Computed values

| Compound | Symmetry | System | Theory | Remark | Result |
|---|---|---|---|---|---|
| amorphous Ga-Zn-O with Ga:Zn = 2:1 | - | O atom (bonded to 2 Ga and 1 Zn; 2.19 Å from the defect) at interstitial H (charge -1; as a hydroxyl; nearest metals Ga at 2.4 Å, Zn at 2.5 Å, Ga at 2.7 Å, Zn at 2.8 Å and Ga at 2.9 Å) | LAK on r²SCAN geometries | such values missed their lab check; a learned potential made the glass; metals trap two of the electrons; includes a lasting rearrangement of the glass | ¹⁷O quadrupolar coupling constant C_Q 4.83 MHz |
| N_i at the CoSi2(111)/Ru(0001) CSL interface (Si-terminated CoSi2) | - | one solute atom per 0.86 nm², matched at 7:13 surface cells, rotated by 5.2°, Ru strained by 2% and 2% | r2SCAN | not checked against measurements; an idealized interface, with no sites tried inside the Ru; it has slipped into the other material's first layer | segregation energy from its most stable form, which pushes one Co off its site into an interstice, in bulk CoSi2 (negative if bound) (most stable site) -0.62 eV |
| bare W(110) slab | - | O atom (in CO; bonded to C, and to 2 W of the surface) of reacted COS (split into CO (on W) and S (on W)), coverage 0.88 per nm² | r²SCAN on r²SCAN+rVV10 geometries | other products may be lower | O Bader charge (ground state) -1.18 e; Bader atomic charge q(O) in the core-hole final state, hole charge counted -0.78 e; ΔN_Bader of the adsorbate (core-hole state minus ground state, overestimates charge transfer) 0.85 |
| product adduct in the gas-phase ligand-exchange reaction of RuOF4 with TiCl4 to give RuOClF3 and TiCl3F | - | singlet | r²SCAN-D4//ωB97X-D3(BJ) | not checked against measurements | H_rel (298 K, separated reactants as zero) -74.4 kJ/mol |
| Pd_6/ZnO(10-10) (wurtzite, bare surface) | - | unreacted with the surface | rev-vdW-DF2 | the same calculation in r2SCAN+rVV10 missed its lab check | flat-lying to heaped or upright conversion energy -0.26 eV |
| SiICH2CHCH2(ads) → CH2CHCH2(ads) + SiI(ads) on NiSi(010) (Ni–Si termination, axis order b < a < c) | - | - | optB88-vdW//rev-vdW-DF2 | not checked against measurements | reaction energy with each species adsorbed separately 0.04 eV |
| hexagonal titanium | P63/mmc | unsupported 0.51-nm-thick nanosheet with (10-10) faces, made, 4 atomic layers, both faces Ti-terminated and cut 0.85 Å above the next layer, 300 K, current along [1-210] | RPBE on rescaled r²SCAN geometries | not checked against measurements; a lower magnetic state may have been missed; functionals differ widely on its moments | ballistic Landauer conductance per width 7.14 G₀/nm; area-specific ballistic conductance G_bal/A 1.08 ×10¹⁵ S/m²; ballistic conductance per unit area normalised by its bulk value 1.74; σ/σ_bulk (same constant τ) 1.51; majority-spin ballistic conductance fraction G_maj/(G_maj + G_min) 63 % |
| polar o-ZrO2 co-doped with cation-site Y (3.12%) and anion-site H (1.56%) | - | stress-free, one quasi-random Zr31YO63H cell, lowest unconstrained path found for polarization reversal in 32 formula units | r2SCAN | not checked against measurements; its saddle is one of uniform reversal | ferroelectric switching energy barrier 37.7 meV per formula unit |
| a 5-atom W cluster on bare hexagonal La2O3(0001) | - | lowest form found, unreacted with the surface | PBEsol | the same calculation in r2SCAN+rVV10 missed its lab check | per-atom dissociation energy of the supported cluster into isolated adatoms 2.86 eV; energy per atom above the bulk-metal reference 3.10 eV; average energy per atom needed to remove all atoms of the cluster from the surface to vacuum as free atoms 6.05 eV; energy to split into supported clusters of 3 and 2 atoms 4.67 eV |
| tetragonal zirconium silicate | I41/amd | complex formed by a N-for-O substitution and a F-for-O substitution (N(O)–F(O)), charge +1, spin 1/2, about Cs symmetry, nucleus: F with 1 Si at 1.66 Å and 2 Zr at 2.34 to 2.61 Å, part of the defect, 2.61 Å from the atom with the most spin | r²SCAN on HSE06 geometries | in a test radical the isotropic part was over 25% off the all-electron value | a_iso(¹⁹F) -15.5 MHz; anisotropic hf coupling A_aniso of ¹⁹F (A∥ = A_iso + 2A_aniso) 2.05 MHz |
| SiO2(101) (α-cristobalite, 4.9 single silanols/nm²) | - | band of the Hf-O stretch of O bonded to Hf and Ti (mixed with the Hf-O stretch of OH bonded to Hf; one mode per cell) at the reacting site after the step Hf-O-H* + Ti(OMe)4 → Hf-O-Ti(OMe)3* + MeOH (earlier: HfCl4 binds at O-H and loses Cl as HCl, then H2O replaces the grafted group's Cl with OH, releasing HCl (three times)), 1.6 nm² cell | PBEsol | the product may have lower forms | average length of the bonds undergoing the stretching vibration 2.077 Å |
| the reaction CCCC(CF)O* → CCCC(C)O* + F* on Al/Cu-terminated η2-CuAl(001) (axes b < c < a) | - | - | optB88-vdW//rev-vdW-DF2 | the same calculation in rev-vdW-DF2 missed its lab check; the surface itself rearranges | activation barrier relative to the adsorbed reactant 0.44 eV |